Computed values

[PBEsol ΔSCF on r2SCAN+rVV10 geometries] clean m-HfO2(-111), S atom (bonded to H and C, and to Hf of the surface; donating an H bond to O) of intact adsorbed BuSH, θ = 0.76 nm⁻² (remark: its lab check passed, but had no case like this): core-level S 2p3/2 binding energy (from the vacuum level of the adsorbate-free surface, calibrated to one measured line) = 168.41 eV
[r2SCAN] an extra Mo atom in amorphous Sc2O3, charge +4, mean over cells (remark: not checked against measurements; a learned potential made the glass; a lower path may be missing): barrier to migrate 10 Å from its lowest site = 5.58 eV
[HSE06] cubic Sc2O3, vanadium at the Sc position, 24d Wyckoff site with 6 oxygen neighbors, average site–O distance 2.12 Å (remark: this method missed its lab check on levels): emission width at 300 K (electron capture at charge +1) = 0.76 eV
[r2SCAN ΔSCF on r2SCAN+rVV10 geometries] (101)-oriented α-cristobalite SiO2 with a single-silanol surface concentration of 4.9 × 10¹⁴ cm⁻², P atom (in C2H6O3P; bonded to 3 O, and to O of the surface) of the adsorbed product of the step O-H* + PO(OMe)3 → O-PO(OMe)2* + MeOH, θ = 0.61 nm⁻² (remark: its lab check passed, but had no case like this; the product may have lower forms): core-level P 2p3/2 binding energy (from the vacuum level of the adsorbate-free surface, calibrated to one measured line) = 140.25 eV
[r2SCAN] SiC [P63mc], Sc on Si's site at the Si core of the Frank partial of vacancy type, 4H polytype, Burgers vector 1/4[0001], line along ⟨11-20⟩, fault plane (0001), lowest core structure found, one defect per 12.3 Å of line (remark: not checked against measurements): transition level above the bulk valence band (+1/0, at the core) = 0.87 eV, transition level above the bulk valence band (0/-1, at the core) = 1.48 eV, transition level above the bulk valence band (0/-1, in the bulk) = 0.24 eV
[binary-encounter-Bethe (BEB) theory on G0W0 levels//ωB97X-D3(BJ)] gaseous Ta(CF3)F4, name: tetrafluoro(trifluoromethyl)tantalum (remark: not checked against measurements): total electron-impact ionization cross section at 15 eV = 0.138 Å², total electron-impact ionization cross section at 20 eV = 1.60 Å², total electron-impact ionization cross section at 30 eV = 5.57 Å², total electron-impact ionization cross section at 50 eV = 10.0 Å², total electron-impact ionization cross section at 70 eV = 12.1 Å², total electron-impact ionization cross section at 100 eV = 13.1 Å²
[PBEsol] (0001) surface of β-Si3N4 bearing 6.0 NH2 and 6.0 NH per square nanometer, band of the symmetric N-H stretch of hydrogen-bonded NH2 bonded to Hf and Si (one mode per cell) at the reacting site before the step N-H* + N-HfCl3* → (N)2HfCl2* + HCl (earlier: HfCl4 binds at N-H and loses Cl as HCl), lateral cell size 1.5 nm² (remark: not checked against measurements; rough, from few k-points): infrared intensity (per cell, summed over both in-plane directions) = 190 km/mol
[HSE06 on r2SCAN geometries] AlN [P63mc], Cd on Al's site at the threading mixed (a+c) dislocation, Burgers vector 1/3⟨11-23⟩, line along [0001], glide plane (1-100), lowest core structure found, one defect per 10.0 Å of line (remark: the same calculation in r2SCAN missed its lab check in Si; may not be converged with the cell's size): binding energy to the dislocation (positive if they attract, charge -1) = 2.21 eV, binding energy to the dislocation (positive if they attract, charge 0) = 3.08 eV
[PBEsol] bare (110)-oriented Mo, band of the antisymmetric C-H stretch of CH3 bonded to Si (2 modes per cell) at the reacting site after the step SiMe3(NMe2) → SiMe3* + NMe2*, lateral cell size 1.1 nm² (remark: not checked against measurements; the product may have lower forms): infrared intensity (per cell, field normal to the surface) = 3.4 km/mol
[r2SCAN ΔSCF on r2SCAN+rVV10 geometries] clean MgO(100) surface, surface Mg atom (bonded to 5 O, and to N of the adsorbate; 0.1 Å above the adsorbate-free surface's top heavy atom; Mg-O 2.03 to 2.31 Å, Mg-adsorbate N 2.45 Å) beside intact adsorbed W(NtBu)2(NMe2)2, θ = 0.57 nm⁻² (remark: its lab check passed, but had no case like this; its calibration, in a metal, may not carry over): core-level Mg 2p3/2 binding energy (from the vacuum level of the adsorbate-free surface, calibrated to one measured line) = 53.77 eV
[HSE06] interstitial O near the interface of amorphous Al2O3 on bixbyite In2O3(001), 7.5 Å into the bixbyite In2O3 from interface 1, bonded to 1 In + 2 O at charge +2, bonded to 4 In at charge -2 (remark: one site in one model; not converged with the cell's size; this method missed its lab check): effective correlation energy U (charge +1) = 0.15 eV
[r2SCAN] amorphous In-Zn-O with In:Zn = 1:3, 18 In atoms, quenched sample no. 6, free of defects (remark: not checked against measurements; a learned potential made the glass): mean initial-state In 1s binding-energy shift (of the 9 bonded to 5 O, relative to the mean of all) = 0.05 eV, mean initial-state In 1s binding-energy shift (of the 8 bonded to 6 O, relative to the mean of all) = -0.06 eV
[r2SCAN] a-InGaZnO4 (low density, 5.24 g/cc), In atom (bonded to 5 O; 3.95 Å from the defect) at an O vacancy holding one H (charge -1; as H on metal; the missing O was bonded to 2 In and 1 Zn; nearest metals In at 1.5 Å, In at 1.8 Å, Zn at 2.1 Å, Ga at 3.3 Å and Zn at 3.5 Å) (remark: such values missed their lab check, which had only other elements; a learned potential made the glass; it may ionize in a larger cell; metals trap two of the electrons, and in HSE06 such forms are almost never as stable as charge +1): quadrupole coupling C_Q of ¹¹⁵In = -326 MHz, field-gradient asymmetry η = 0.47
[LAK on r2SCAN geometries] amorphous In-Ga oxide (In:Ga = 1:5), O atom (bonded to 1 In and 2 Ga; 3.89 Å from the defect) at an O vacancy (charge 0; the missing O was bonded to 1 In and 2 Ga; nearest metals Ga at 1.5 Å, In at 1.8 Å, Ga at 2.3 Å, Ga at 3.2 Å and Ga at 3.4 Å) (remark: such values missed their lab check; a learned potential made the glass; the sign means little, as η is near 1): quadrupole coupling C_Q of ¹⁷O = -4.73 MHz
[ωB97M-V//ωB97X-D3(BJ)] the gas-phase dissociation La(NEtMe)2(OH)⁻ → La(NEtMe)2⁻ + OH (remark: not checked against measurements): dissociation energy at 0 K = 4.99 eV
[HSE06] carbon at an interstitial site near the interface of nitrided SiO2 with the polar basal faces of 4H-SiC, 5.9 Å into the 4H-SiC from interface 1, the Si face, (0001), of 4H-SiC against nitrided SiO2, bonded to 1 C + 2 Si at charge +2, bonded to 1 C + 3 Si at charge -2, Fermi level at the VBM of 4H-SiC, against graphite (remark: one site in one model; not checked against measurements): formation energy (charge +2) = 4.00 eV, formation energy (charge +1) = 4.93 eV, formation energy (charge 0) = 6.56 eV
[HSE06+D3(BJ)] sulfur on the oxygen site near the a-Al2O3/1L-MoS2 interface, 3.6 Å from interface 1 in a-Al2O3, coordinated by 3 Al (remark: one site in one model; includes a wider rearrangement of the stack; not converged with the cell's size; this method missed its lab check): transition level above valence band of monolayer MoS2 (+2/0) = 0.81 eV, transition level below conduction band of monolayer MoS2 (+2/0) = 1.31 eV, transition level above valence band of amorphous Al2O3 (+2/0) = 1.51 eV, transition level below conduction band of amorphous Al2O3 (+2/0) = 3.93 eV
[r2SCAN with HSE06 band edges] luzonite Ga3AlAs4 [P-43m], point defect Sb_As, ordered alloy: only stable charge = 0.00 e
[PBEsol ΔSCF on r2SCAN+rVV10 geometries] bare Si(100) slab with p(2×2) dimer buckling, Hf atom (bonded to 4 N, and to 2 Si of the surface) of intact adsorbed Hf(NEtMe)4, θ = 0.42 nm⁻² (remark: not checked against measurements; less sure, as electrons probably drifted into a level that the hole pulls down; less sure for a transition metal in a compound): core-level Hf 4f7/2 binding-energy shift (relative to Hf bonded to 4 N in gaseous Hf(NEtMe)4) = 0.93 eV
[LAK on r2SCAN geometries] amorphous In-Zn-O with In:Zn = 5:1, In atom (bonded to 6 O at 2.11 to 2.31 Å), quenched sample no. 5, free of defects (remark: such values missed their lab check, which had only other elements; a learned potential made the glass; the sign means little, as η is near 1): quadrupole coupling C_Q of ¹¹⁵In = -159 MHz
[r2SCAN on r2SCAN+rVV10 geometries] adsorbate-free W (110) facet, surface W atom (bonded to 10 W, and to O of the adsorbate; 0.1 Å above the adsorbate-free surface's top heavy atom) beside intact adsorbed H2O2, θ = 0.88 nm⁻² (remark: at best metastable, as a reacted form is lower): Bader charge of W (ground state) = 0.21 e, Bader charge of W (with the core hole, counting its charge) = -0.37 e
[r2SCAN] amorphous 1:3:2 indium-gallium-zinc oxide, O atom (bonded to 1 In, 1 Ga and 2 Zn; 3.16 Å from the defect) at interstitial H (charge -1; as H on metal; nearest metals Ga at 1.6 Å, Zn at 1.8 Å, Ga at 3.1 Å, In at 3.2 Å and Ga at 3.3 Å) (remark: not checked against measurements; a learned potential made the glass; usually not the lowest form at this charge; without the cell's charged background, about 0.2 eV higher per unit of positive charge; with the core hole its sign may differ): initial-state O 1s binding-energy shift (relative to its element's mean in the defect-free film) = 0.35 eV, initial-state O 1s binding-energy shift (relative to the same atom without the defect) = 0.02 eV
[ωB97M-V/SMD//B3LYP-D4] aqueous reaction SiF2NH(SiH2NH) (ring cluster model of silicon nitride) + HF2⁻ with Si–N cleavage at SiF2-NH, microsolvated by 3 extra waters, 1 mol/L etchant, associative route (remark: this method missed its lab check; rough, as its top isn't a saddle; ωB97M-V's Si-N barriers are far below those from measured etch rates): gas-phase electronic part of the Gibbs energy barrier at 25 °C = -62.0 kJ/mol, continuum solvation part of the Gibbs energy barrier at 25 °C = 36.2 kJ/mol, zero-point part of the Gibbs energy barrier at 25 °C = 5.9 kJ/mol, thermal enthalpy part of the Gibbs energy barrier at 25 °C = 3.7 kJ/mol, entropic (-TΔS) part of the Gibbs energy barrier at 25 °C = 42.7 kJ/mol
[HSE06 on r2SCAN geometries] amorphous Ga-Zn-O with Ga:Zn = 1:1, Ga atom (bonded to 4 O; 3.87 Å from the defect) at interstitial H (charge -1; as H on metal; nearest metals Zn at 1.7 Å, Zn at 1.7 Å, Ga at 3.1 Å, Ga at 3.2 Å and Ga at 3.4 Å) (remark: such values missed their lab check; a learned potential made the glass; usually not the lowest form at this charge): quadrupole coupling C_Q of ⁷¹Ga = -12.0 MHz